DFT results

Calculations on S6Sr3W [C2/m, no. 12] with vdW-DF3-opt2 yield a calculated E_g of 0.34 eV.
Calculations on NaS2Sc [R-3m, no. 166] (uniaxial strain ε = +3% along [11-20]) with SevenNet-0+D3(BJ) (machine-learned potential) yield a strain-induced change in total energy of 4.471 meV per atom and a tension-positive uniaxial stress of 2.470 GPa.
Calculations on CCo2MgRu [P4/mmm, no. 123] with DFT (LDA) (remark: doubtful) yield a single-crystal elastic constant C44 of 112.9 GPa, a ν (Hill average) of 0.258, a v_L (polycrystal) of 7.440 km s⁻¹, a S-wave velocity of the polycrystalline material of 4.251 km s⁻¹ and a Debye temperature (elastic) of 633.9 K.
With PBEsol+DMFT, we obtain for Ir3Pd [Pmmn, no. 59] (fixed Co3Pd cell) a calculated E_g of 0.00 eV.
With DFT (r2SCAN), we obtain for NO2Tl [P3121, no. 152] (-1.2% isotropic strain within the (0001) plane) a calculated minimum direct band gap of 1.774 eV.
Calculations on Cu5Mn4Ni [P3m1, no. 156] with DFT (r2SCAN) (remark: not the ground state; doubtful) yield a net magnetic moment μ of 1.59 μB/atom.
Calculations on MoS6Sr3 [C2/m, no. 12] with SevenNet-0 (machine-learned potential) (remark: doubtful: it relaxed to a cell whose proportions differ from the given one's by over 8%) yield a minimum optical phonon frequency ω_min at the Γ point (imaginary modes negative) of 19.54 cm-1.
Calculations on Li2N2Th [P-3m1, no. 164] with hybrid DFT (HSE06) yield a calculated E_g of 3.26 eV.
With DFT (r2SCAN), we obtain for CaIn6Sc [P4/mmm, no. 123] a volume of 24.1 A^3/atom.
Calculations on Mn3AlTe6 [Pm] (at 3 GPa) with hybrid DFT (HSE06) (remark: doubtful: the run may have ended in a false, metastable or unconverged electronic or spin state) yield a net magnetic moment μ of 1.01 μB/atom.
Calculations on AgNbO4Zn [C2, no. 5] (C2 ordering) with DFT (PBEsol) yield a density of 6.371 g/cm^3, a ⟨d_NN⟩ of 1.977 Å, a length of lattice vector a of 5.509 Å, a lattice constant b of 9.265 Å, a unit cell dimension c of 10.16 Å and an interaxial angle β in the conventional cell of 95.57 degrees.
With r2SCAN+rVV10, we obtain for MoSSe5Sn2 [P3m1, no. 156] a volume of 23.9 A^3/atom.